When dissolved Ru in Nb in Im-3m is calculated with DFT-r2SCAN (remark: this method missed its lab check on differences between solutes), the equilibrium vacancy-mechanism diffusion activation energy Q, measured from its lowest-energy site is 4.34 eV. When the gas-phase reaction H2O + cyclo[OSiH2OSiH2OSiH2OSiH2] → HOSiH2OSiH2OSiH2OSiH2OH (second reactant: a molecular model of a siloxane ring of four Si; surface modeled: silica) is calculated with transition-state theory with Eckart tunneling on CCSD(T)//ωB97X-D3(BJ) (remark: not checked against measurements), the log₁₀ of the rate coefficient in cm³ molecule⁻¹ s⁻¹ at 100 °C in the high-pressure limit is -30.0, the log₁₀ of the rate coefficient in cm³ molecule⁻¹ s⁻¹ at 200 °C in the high-pressure limit is -26.5, the log₁₀ of the rate coefficient in cm³ molecule⁻¹ s⁻¹ at 300 °C in the high-pressure limit is -24.2 and the log₁₀ of the rate coefficient in cm³ molecule⁻¹ s⁻¹ at 400 °C in the high-pressure limit is -22.5. When polar orthorhombic (Pca21) HfO2 with In on 6.25% of the cation sites and compensating vacancies on 1.56% of the O sites (zero external stress, one Hf30In2O63 SQS supercell, one domain, index 1 for the long axis and 3 for the polar axis, pointing along P relative to fluorite) is calculated with DFT-r2SCAN (remark: not checked against measurements), the elastic stiffness coefficient c11 (Voigt notation) is 371 GPa, the elastic stiffness coefficient c22 (Voigt notation) is 403 GPa, the elastic stiffness coefficient c33 (Voigt notation) is 406 GPa, the elastic stiffness coefficient c23 (Voigt notation) is 134 GPa, the elastic stiffness coefficient c13 (Voigt notation) is 112 GPa and the elastic stiffness coefficient c12 (Voigt notation) is 146 GPa. When a periodic stack of TiO2 and HfO2 (110) layers sharing one rutile lattice (2 + 1 cation planes per period, cell relaxed to zero stress, P-1) is calculated with DFT (LDA) (remark: not checked against measurements; the rutile cell can't hold a distortion that may lower it), the calculated band-gap energy is 2.16 eV. We ran DFT-r2SCAN on interstitial Co at the 30° Shockley partial in Si in Fd-3m (Burgers vector 1/6⟨112⟩, line along ⟨110⟩, glide plane (111), core structure: glide set, with its core atoms paired along the line, one defect per 15.4 Å of line) (remark: this method missed its lab check; for the charge and state that HSE06 prefers) and found that its E_b to the dislocation (E_b > 0 attractive), E_F − E_VBM = 0.14 eV is 0.23 eV and its E_b to the dislocation (E_b > 0 attractive), E_F − E_VBM = 0.73 eV is 0.84 eV. When anion dissociation (GeF2Br2⁻ → GeFBr2⁻ + F, gas phase) is calculated with ωB97M-V//ωB97X-D3(BJ) (remark: not checked against measurements), the 0 K dissociation energy is 3.31 eV. Experimentally, YCo2B2 (I4/mmm) has a = 3.562, c = 9.346 Å (body-centred tetragonal, polycrystal, XRD Rietveld refinement). We ran DFT-r2SCAN on yttrium cobalt boride (YCo2B2) in I4/mmm, No. 139 and found that its cell parameter a is 3.531 Å and its c-axis lattice parameter is 9.423 Å. When the ligand transfer F* + AlCl(CH3)2 → Cl* + AlF(CH3)2, which hands Cl to a top Hf atom (originally bonded to 6 F) on non-crystalline HfF4 (surface unit cell of 1.39 nm²) is calculated with rev-vdW-DF2//r²SCAN+rVV10 (remark: r2SCAN+rVV10 missed its lab check on barriers; a barrierless path may exist; a lower path may exist; much of the barrier may be the way back from a partly reacted state; one site of one small amorphous model), the transition state energy with respect to the separated reactants is -0.65 eV and the activation energy of the reverse reaction, measured from the adsorbed products is 0.60 eV. When the gas-phase reaction Te(NMe2)2 → Te(NMe2) + NMe2 is calculated with a collision-limit estimate on CCSD(T)//PBE0-D3(BJ) (remark: not checked against measurements), the maximum possible log10 k∞ at 200 °C, k∞ in s⁻¹ is -0.2, the maximum possible log10 k∞ at 300 °C, k∞ in s⁻¹ is 3.3 and the maximum possible log10 k∞ at 400 °C, k∞ in s⁻¹ is 5.7. When the gas-phase reaction Ga(triaz) → Ga + triaz (triaz: 1,3-diisopropyltriazenido) is calculated with r²SCAN-D4//PBE0-D3(BJ) (remark: not checked against measurements), the bond dissociation enthalpy at 298 K is 311.9 kJ/mol. When manganese as a solute on the (111) face of Cu in Fm-3m, No. 225 ((332) vicinal, no reconstruction, step B (close-packed, triangular microfacet), 11.7 Å terraces, 1 Mn/7.6 Å of step, vs. first-layer Mn_Cu at mid-terrace) is calculated with DFT-PBEsol (remark: not checked against measurements), the site energy E_site of an impurity substituting for a host Cu atom in the step-edge row is 0.04 eV, the relative energy of the solute on a first-layer Cu lattice site at the base of the step is -0.02 eV, the E_site (solute adatom attached to the step, μ_Cu = E_bulk per atom) is 0.44 eV and the E_site (solute adatom on the terrace, μ_Cu = E_bulk per atom) is 1.10 eV. We ran DFT-PBEsol on Pd migration by the vacancy mechanism in rock-salt TiN in Fm-3m (path: the lowest for long-range travel, on Ti's site, paired with a vacancy of Ti) (remark: not checked against measurements) and found that its migration energy barrier is 3.02 eV. We ran scalar-relativistic r²SCAN on the Zr–Ba pair (neutral atoms, isolated) (most stable electronic state found) and found that its energy of the next electron configuration found above the lowest at 0.5 Å separation is 0.20 eV, its energy of the next electron configuration found above the lowest at 0.6 Å separation is 0.23 eV, its energy of the next electron configuration found above the lowest at 0.7 Å separation is 0.06 eV, its energy of the next electron configuration found above the lowest at 0.9 Å separation is 0.36 eV, its energy of the next electron configuration found above the lowest at 1 Å separation is 0.25 eV and its energy of the next electron configuration found above the lowest at 1.1 Å separation is 0.17 eV. When an O atom (bonded to 2 Ga and 1 Zn; 2.40 Å from the defect) at interstitial H (charge +1; as a hydroxyl; nearest metals Ga at 2.5 Å, In at 2.8 Å, In at 2.9 Å, In at 3.0 Å and In at 3.0 Å) in amorphous InGaZnO4 of low density (4.75 g/cm³) is calculated with DFT-r2SCAN (remark: not checked against measurements; a learned potential made the glass; includes a lasting rearrangement of the glass; without the cell's charged background, about 0.2 eV higher per unit of positive charge; with the core hole its sign may differ), the ΔE_B(O 1s, initial state) with respect to the pristine-film O average is -0.07 eV and the O 1s binding energy shift without final-state effects, relative to the same atom in the absence of the defect is 0.05 eV. When Au_i in 2H-WSe2 (atoms exchanged with reservoirs of the pure elements) is calculated with rev-vdW-DF2 with HSE06 band edges (remark: a lower state may be missing; not checked against measurements), the formation energy with the Fermi level at midgap is 2.90 eV and the most stable charge state with the Fermi level at midgap is 1 e. When a Hf atom (bonded to 4 N, and to O of the surface) of intact adsorbed Hf(NMe2)4 on amorphous HfO2 bearing 6.7 OH groups per square nanometer (areal coverage of 0.84 per square nanometer) is calculated with r²SCAN ΔSCF on r²SCAN+rVV10 geometries (remark: its lab check passed, but had no case like this; one small patch, and a learned potential made the glass; its calibration, in a metal, may not carry over; at best metastable, as a reacted form is lower; a bond of the surface opens; less sure for a transition metal in a compound), the Hf 4f7/2 core-electron binding energy (CEBE) from the adsorbate-free substrate's vacuum level on a scale anchored to one measured line is 20.08 eV.